Compound & Symmetry & Method & Remark & Result \\
\hline
MgCdZn$_2$Te$_4$ & No. 115 & DFT-PBEsol & doubtful & static dielectric constant 10.7 \\
LaYGaAl & No. 38 & SCAN & - & density of states within about 0.2 eV of the Fermi level 0.742 states/eV per atom; mean Fermi velocity 2.460 10⁵ m/s \\